Formula	Space group	Theory	Debye characteristic temperature from elastic data [K]
Rb2KPdCl6	I4/m	PBEsol	152.7